Calculated properties

With r2SCAN ΔSCF on r2SCAN+rVV10 geometries, we obtain for a surface O atom (bonded to H and 2 Zn; accepting an H bond from O; 0.2 Å above the adsorbate-free surface's top heavy atom; one of 2 alike) beside reacted InMe3 (split into C2H6In (on O) and CH3 (on Zn)) on (0001) face of wurtzite-structure ZnO after hydroxylation, carrying 5.6 OH bridges per nm² (θ = 0.92 nm⁻²) (remark: its lab check passed, but had no case like this; the slab has an unscreened polarization field; other products may be lower) an O 1s final-state shift vs. the substrate line of 1.03 eV.